Computed values

MnMoF6 (R-3)
functional: r2SCAN+U
minimum Mo–F interatomic distance: 1.97 Å
minimum Mn–F interatomic distance: 2.11 Å

Pd4Cu3Ag (P4/mmm)
functional: DFT-r2SCAN
minimum Pd–Cu interatomic distance: 2.58 Å
minimum Pd–Ag interatomic distance: 2.69 Å

CaIrGa2Al2 (Pmma)
functional: DFT-r2SCAN
minimum Ir–Al interatomic distance: 2.36 Å
minimum Ir–Ga interatomic distance: 2.67 Å
minimum Ca–Ir interatomic distance: 2.92 Å

Tl5I2Br3 (C2/m)
functional: r2SCAN+rVV10
minimum Tl–Br interatomic distance: 3.17 Å
minimum Tl–I interatomic distance: 3.50 Å